* reaction SiHCl3* → SiCl3* + H* on Si-terminated IrSi(011) (axes b < a < c) precovered with 2.5 CH2CHCH2 per nm², supercell area of 1.57 nm²: harmonic transition-state theory on rev-vdW-DF2 (remark: this method missed its lab check on clean surfaces' barriers; the saddle has no imaginary mode on a rigid slab; may be too fast, as any rise to the separated fragments isn't counted) log10 of the forward rate constant in s⁻¹ at 200 °C 4.1, log10 of the forward rate constant in s⁻¹ at 300 °C 5.5, log10 of the forward rate constant in s⁻¹ at 400 °C 6.5, log10 of the reactive sticking coefficient at 300 °C, neglecting site blocking by the layer -7.4
* bare In0.5Ga0.5As (110) substrate, surface Ga atom (bonded to 2 As, and to 2 F of the adsorbate; 0.2 Å below the adsorbate-free surface's top heavy atom) beside reacted ClF3 (split into Cl (on As and In), F (on Ga), F (on In) and F (on Ga and In)), adsorbed at a surface density of 0.69 × 10¹⁴ per cm²: HSE06 ΔSCF on r2SCAN+rVV10 geometries (remark: its lab check passed, but had no case like this; the alloy is an ordered stand-in; its calibration, in a metal, may not carry over; other products may be lower) Ga 2p3/2 binding energy (referenced to the vacuum level of the adsorbate-free surface, calibrated to one measured line) 1121.90 eV
* the aqueous reaction H2O2 + Ta(O)(OH)2(NHTa(O)(OH)2) → Ta(O)(OH)2(NH2) + Ta(O)(OH)2(OOH), undissociated molecules at 1 mol/L in pure water, no explicit solvent: ωB97M-V/C-PCM//B3LYP-D4 (remark: checked against only a few measurements) free energy of reaction ΔG_r (T = 25 °C) -33.6 kJ/mol
* single Cu adatom on monolayer h-BN under 3% of biaxial tension: PBEsol (remark: the same calculation in r2SCAN+rVV10 missed its lab check on metal adatoms) E_ad, free-atom reference (negative for exothermic adsorption) -0.559 eV
* amorphous In-Zn oxide (In:Zn = 5:1), In atom (bonded to 6 O; 3.88 Å from the defect) at interstitial H (charge +1; as a hydroxyl; nearest metals Zn at 2.4 Å, In at 2.7 Å, In at 2.8 Å, In at 3.0 Å and In at 3.5 Å): HSE06 on r2SCAN geometries (remark: such values missed their lab check, which had only other elements; a learned potential made the glass) ¹¹⁵In quadrupolar coupling constant C_Q 125 MHz
* wurtzite GaN with Zn on 37.5% of the cation sites and W on 12.5% of the cation sites, stress-free, one quasi-random Ga24Zn18W6N48 cell, uniform polarization reversal through the layered hexagonal structure: LDA (remark: not checked against measurements; a structure has almost no gap, so the k-mesh may be too coarse; an electronic state is unsure) polarization reversal barrier 203.5 meV per formula unit, energy of the switched state relative to the initial state, with the dopant sites unchanged 8.9 meV per formula unit
* V_O defect in the interface region of HfO2 on GaN(0001), HfO2/GaN interface #2 (N-polar, (000-1)), 1.9 Å on the amorphous HfO2 side, bonded to 2 Hf: HSE06 (remark: one site in one model) spin-only total magnetic moment of the supercell, charge state -2 0.00 μB, d(Hf–Hf), shortest across the vacancy in the -2 charge state 2.97 Å
* Nb4N3 (I4/mmm), Mo replacing Nb, most favorable crystallographically distinct site, rich conditions limited only by the pure elements or spontaneous vacancies, no other intermetallics or compounds included: PBEsol on r2SCAN geometries (remark: not checked against measurements) solution energy of Mo under Nb-rich conditions, relative to bulk Mo 0.99 eV, solution energy of Mo under N-rich conditions, relative to bulk Mo -1.04 eV